Calculated properties

fluorinated (001) surface of monoclinic HfO2 with a bridging F coverage of 7.6 nm⁻², surface Hf atom (bonded to 4 O, 2 F and H; 1.1 Å below the adsorbate-free surface's top heavy atom) beside intact adsorbed Si2H6, coverage 0.95 per nm² | r²SCAN+rVV10 (remark: one of several forms of this termination; the surface is metastable, as it has a lower form) | shortest Hf–O bond: 1.94 angstrom | largest bond length d(Hf–O): 2.20 angstrom | shortest Hf–F bond: 2.09 angstrom | largest bond length d(Hf–F): 2.14 angstrom | Hf-H bond distance: 2.24 angstrom